{"compound": "PdSrH2", "space_group": "R-3m", "method": "PET-OMat-S (machine-learned potential)", "remark": "without LO-TO splitting", "highest optical phonon frequency at Γ [1/cm]": 1823}
{"compound": "In2TiF6", "space_group": "C2/m", "method": "optB88-vdW", "remark": "doubtful: it relaxed to a cell whose proportions differ from the given one's by over 8%; without LO-TO splitting", "highest optical phonon frequency at Γ [1/cm]": 569}